Task: estimate the DFT (PBEsol) result for neutral Cu_i in trigonal RbKTeF6 (P3) (cell size N_atoms = 27).
Answer: net spin moment of the cell 1 μB and largest spin moment on one atom 0.424 μB

Q: What does DFT-LDA give for Te substituting for As in BeGeAs2 (I-42d) (1 in 20) (remark: doubtful: it includes the strain energy of another functional's geometry)?
A: The substitution energy is 1.04 eV.